Crystal, Space group, Case, Functional, Remark, Result
(101)-oriented alpha-cristobalite SiO2 with 4.9 Q3 Si-OH surface sites per nm², -, "band of the symmetric C-H stretch of CH3 bonded to C (3 modes per cell) at the reacting site after the step O-H* + Hf(NEtMe)4 → O-Hf(NEtMe)3* + HNEtMe, A_cell = 1.6 nm²", rev-vdW-DF2, the product may have lower forms, mean length of the stretching bonds 1.103 Å
Al(CH3CH(CH2)CH3)F2 adspecies on the (110) surface of Al/Co-terminated CoAl, -, -, detailed balance with unit sticking on rev-vdW-DF2, this method missed its lab check on binding energies, log10 of the desorption rate constant in s⁻¹ (200 °C) -1.6; log10 of the desorption rate constant in s⁻¹ (300 °C) 1.9; log10 of the desorption rate constant in s⁻¹ (400 °C) 4.3
Si–N bond-breaking reaction between HF2⁻ and Si(NH2)2-NH in the Si3N4 model ring Si(NH2)2NH(SiH2NH)2 under aqueous conditions, -, "associative pathway, 3 additional explicit waters, etchant concentration 1 mol/L", ωB97M-V/SMD//B3LYP-D4, this method missed its lab check, electronic energy of the reactant complex relative to the separated reactants -50.7 kJ/mol; electronic energy of the first transition state relative to the separated reactants (Si-F forms) -42.1 kJ/mol; electronic energy of the first intermediate relative to the separated reactants (adduct) -84.4 kJ/mol; electronic energy of the second transition state relative to the separated reactants (H transfer) -29.6 kJ/mol; electronic energy of the second intermediate relative to the separated reactants (adduct) -34.4 kJ/mol; electronic energy of the third transition state relative to the separated reactants (H transfer) -31.1 kJ/mol
regular Zn–O bond near the interface between amorphous InGaZnO4 and amorphous HfO2 on top of it, -, "0.4 Å into the amorphous HfO2 from interface 1, total charge 0, reaction: Zn-O + H2 → Zn-H + H-O", r2SCAN, one path at one site in one model; not checked against measurements, energy of the transition state relative to the neutral site alone and H2 in the gas 2.22 eV
bond-breaking step that turns adsorbed Al(CH3)F2 into adsorbed Al(CH3)F plus fluorine adatom on Al/Ir-terminated IrAl(110), -, -, rev-vdW-DF2, -, Al-F distance in the transition state (breaking bond) 3.06 Å; magnitude of the transition state's imaginary frequency (rigid slab) 82 cm-1; net Bader charge on the adsorbate in the transition state -0.37 e; zero-point correction to the forward barrier -0.03 eV
a Si dangling bond (backed by two O and one Ge) near the interface of SiO2 on Ge(001), -, "1.1 Å into the amorphous SiO2 from interface 2, total charge 0, reaction: Si• + H2O → Si-OH + H", HISS, "one path at one site in one model; the bonds that change differ from those named; the released atom ends up bonded, not free; an end point may not be fully relaxed; more than one step, with one saddle converged; not checked against measurements", energy of the transition state relative to the neutral dangling bond alone and H2O in the gas 0.37 eV
amorphous In-Zn oxide (In:Zn = 1:1), -, "O atom (bonded to 2 In and 2 Zn; 3.89 Å from the defect) at interstitial H (charge +1; as a hydroxyl; nearest metals Zn at 2.5 Å, Zn at 2.6 Å, Zn at 2.6 Å, Zn at 2.7 Å and Zn at 2.7 Å)", r2SCAN, "not checked against measurements; a learned potential made the glass; the structure isn't a minimum in HSE06; includes a lasting rearrangement of the glass; without the cell's charged background, about 0.2 eV higher per unit of positive charge; with the core hole its sign may differ", initial-state O 1s binding-energy shift (relative to its element's mean in the defect-free film) 0.11 eV; initial-state O 1s binding-energy shift (relative to the same atom without the defect) -0.04 eV
H interstitial in amorphous In-Ga-Zn-O (In:Ga:Zn = 3:1:2), -, -, DD-PBE0, a learned potential made the glass; not checked against measurements; in r2SCAN it would probably ionise first at some sites, "standard deviation over sites of the lowest single-hop barrier (charge -1, H moves among the metals) 0.41 eV"
bixbyite In2O3, Ia-3, "Mn on In's site, in its lowest form at each charge", r2SCAN, the supercell may bias an open shell's anisotropy; not checked against measurements, "slope of the formation energy with tensile biaxial strain in the (001) plane (charge 0, minimum over orientations) 53 meV/%; slope of the formation energy with tensile biaxial strain in the (001) plane (charge 0, maximum over orientations) 70 meV/%; slope of the formation energy with tensile strain under uniaxial stress along [110] (charge 0, minimum over orientations) -23 meV/%; slope of the formation energy with tensile strain under uniaxial stress along [110] (charge 0, maximum over orientations) 68 meV/%"
2H-molybdenum ditelluride, -, "Al substitutional on Mo, using elemental reference phases for the atomic chemical potentials", r2SCAN+rVV10 with HSE06 band edges, not checked against measurements, formation energy with Fermi level in mid gap 2.11 eV; most stable charge with Fermi level in mid gap -1 e
monoclinic hafnium oxide, P2_1/c, "Re substitutional on Hf, M_tot = 3 μ_B at q = 0, M_tot = 2 μ_B at q = -1", HSE06, -, mass-weighted displacement ΔQ between the charge states (0/-1) 1.54 amu^½ Å; largest displacement of an atom between the charge states (0/-1) 0.14 Å
Cu(111) (clean surface), -, "MoCl5 adsorbed on a full inhibitor layer of acetylacetone (enol) (bound by Hacac → C5H7O2* + ½ H2; 2.7 per nm²), less one molecule per cell,, slab cell with a surface area of 1.48 nm²", rev-vdW-DF2//r2SCAN+rVV10, not checked against measurements, molecular adsorption energy (negative if bound) -3.03 eV
substitutional Ti on the W site in amorphous W4N, -, avg. over sites, r2SCAN, not checked against measurements; a learned potential made the glass, substitution energy (against bulk Ti and bulk W) -0.95 eV
H interstitial in amorphous In-Ga-Zn-O (In:Ga:Zn = 10:1:1), -, "177-atom cell, configuration 1", HISS + transition-state theory with r2SCAN prefactors, "a learned potential made the glass; the activation energy is too high, to judge by measurements; the highest saddle's energy is only estimated", "log10 of the defect's diffusivity in cm²/s (charge +1, at 100 °C) -24.6; log10 of the defect's diffusivity in cm²/s (charge +1, at 200 °C) -19.7; log10 of the defect's diffusivity in cm²/s (charge +1, at 300 °C) -16.4; log10 of the defect's diffusivity in cm²/s (charge +1, at 400 °C) -14.1"
"gas-to-solid reaction forming one TiSi2(s) from Ti(C6H6)2(g) and 2 SiH3N(CH3)2(g), with 2 C6H6(g), 2 CH3NCH2(g) and 4 H2(g) as by-products", -, -, optB88-vdW//rev-vdW-DF2, "this method missed its lab check, putting depositions too far uphill", electronic reaction energy 1.29 eV; reaction free energy with each gas at 1 bar (200 °C) -2.08 eV; reaction free energy with each gas at 1 bar (300 °C) -2.69 eV; reaction free energy with each gas at 1 bar (400 °C) -3.30 eV
(2×1)-reconstructed Si(100) surface with each dimer atom capped by a single Cl, -, "etch step (*Si)2(*SiCl)SiCl + NH3(g) → (*Si)2(*SiCl)Si(NH2) + HCl(g) (NH3 replacing Cl), 1.18 nm² slab model", HSE06-D3(BJ)//r2SCAN+rVV10, "its k-points omit Γ, so the gap may be too wide", "calculated gap of the thin slab with its surface states (before the step) 1.95 eV; highest occupied level of the slab (before the step, relative to vacuum) -6.55 eV; lowest unoccupied level of the slab (before the step, relative to vacuum) -4.60 eV; calculated gap of the thin slab with its surface states (after the step, with any gaseous product gone) 1.96 eV; highest occupied level of the slab (after the step, with any gaseous product gone, relative to vacuum) -6.26 eV; lowest unoccupied level of the slab (after the step, with any gaseous product gone, relative to vacuum) -4.30 eV"
Si–Cl bond cleavage in SiCl(OH)2-Cl via acid hydrolysis with H3O⁺ in water, -, "associative pathway, 3 additional explicit waters, etchant concentration 1 mol/L", PBE0-D3(BJ)/SMD//B3LYP-D4, "this method missed its lab check; probably too high, as the hydronium must stay beside the bond", "Gibbs energy of the reactant complex relative to the separated reactants (25 °C) 27.5 kJ/mol; Gibbs energy of the first transition state relative to the separated reactants (Si-O forms, 25 °C) 69.8 kJ/mol; Gibbs energy of the intermediate relative to the separated reactants (adduct, 25 °C) 57.5 kJ/mol; Gibbs energy of the second transition state relative to the separated reactants (Si-Cl breaks and H transfer, 25 °C) 57.9 kJ/mol; Gibbs energy of the product complex relative to the separated reactants (25 °C) 22.2 kJ/mol"
non-crystalline InGaZnO4, -, "O atom (bonded to 1 In, 1 Ga and 1 Zn; to 2 In, 1 Ga and 1 Zn without the defect; 2.61 Å from the defect) at an O vacancy (charge 0; the missing O was bonded to 1 In, 1 Ga and 1 Zn; nearest metals In at 1.6 Å, Ga at 1.6 Å, Zn at 2.7 Å, Zn at 3.1 Å and Ga at 3.4 Å)", r2SCAN, not checked against measurements; a learned potential made the glass; with the core hole its sign may differ, initial-state O 1s binding-energy shift (relative to its element's mean in the defect-free film) -0.52 eV; initial-state O 1s binding-energy shift (relative to the same atom without the defect) -0.58 eV
glassy ZrSiO4, -, "reaction Si-O + H2O → Si-OH + H-O of one molecule with one Si-O bond, one site chosen for a low-lying TS, bond length 1.64 Å, attacked Si neighbors: 4 O, leaving O neighbors: 1 Si + 2 Zr, angles to the bond: 100°, 137°", rev-vdW-DF2 on r2SCAN+rVV10 geometries, "barely checked against measurements; a learned potential made the glass; other bonds change too; probably about 0.2 eV too low, to judge by coupled cluster on molecules; the search is unsure in glasses with a metal; the highest of 2 saddles; the attacked bond doesn't fully break", transition-state energy (relative to the free gas and the empty glass) 0.07 eV
"AlMeCl2 adsorbed on bare cubic TaN(100), distorted", -, "coverage 0.65 per nm², intact", r2SCAN+rVV10, "the thin slab distorts; the surface is metastable, as it has a lower form", deformation energy of the surface 0.45 eV; deformation energy of the adsorbate 0.88 eV; interaction energy of the deformed adsorbate and surface -4.53 eV; nonlocal dispersion term of the adsorption energy -0.46 eV
Pd2Si, P-62m, "free-standing 0.96 nm diameter [0001] nanowire, 18 atoms per repeat, as Pd12Si6", RPBE on rescaled r2SCAN geometries, -, density of states at the Fermi level 0.445 states/(eV atom)
a-In–Ga–Zn–O with cation ratio In:Ga:Zn = 2:1:1, -, "Zn atom (bonded to 4 O; 2.40 Å from the defect) at interstitial H (charge -1; as H on metal; nearest metals Ga at 1.6 Å, Zn at 2.4 Å, In at 2.7 Å, In at 3.3 Å and In at 3.3 Å)", HSE06 on r2SCAN geometries, such values missed their lab check; a learned potential made the glass; usually not the lowest form at this charge, quadrupole coupling C_Q of ⁶⁷Zn -26.0 MHz
sinoite (disilicon dinitride oxide), -, "vacancy–H defect pair (Vac_N–H_i), charge -1, spin 1/2, about C1 symmetry, nucleus: H with 1 Si at 1.54 Å, part of the defect, 1.54 Å from the atom with the most spin", HSE06, this charge is never the stable one, isotropic ¹H hyperfine coupling a 101 MHz; axial ¹H hyperfine coupling b (A∥ = a + 2b) -4.30 MHz; net spin on the atom (in its Voronoi cell) 0.127 electrons; net s spin on the atom (in its PAW sphere) 0.026 electrons; net p spin on the atom (in its PAW sphere) 0.001 electrons
amorphous phosphosilicate with a 1:8 phosphorus-to-silicon atom ratio (represented by Si32P4O74), -, "reaction Si-O + NH3 → Si-NH2 + H-O of one molecule with one Si-O bond, for a single site chosen for its low-energy transition state, bond length 1.65 Å, the Si under attack bound to 4 O and the departing O to 1 P and 1 Si at 153° to that bond", rev-vdW-DF2 on r2SCAN+rVV10 geometries, not checked against measurements; the glass is a bond-switching model, energy of the molecule beside the bond before it reacts (relative to the free gas and the empty glass) -0.57 eV